formula & case & functional & remark & energy of solution of aluminum from corundum and H2O, forming monoclinic ZrO2 [eV per Al] & doping-induced shift of the dopant-side vacuum level relative to the far-side vacuum level [eV] \\
\hline
freestanding ZrO2 membrane with (111) faces and 6 cation layers, derived from the monoclinic P21/c polymorph & bare, doped with 1 Al for Zr and 1 interstitial H per 49 Å² cell, dopants in the outermost cation layer & LDA on r2SCAN+rVV10 geometries & not checked against measurements; includes a lasting rearrangement of the host & -0.030 & -0.42 \\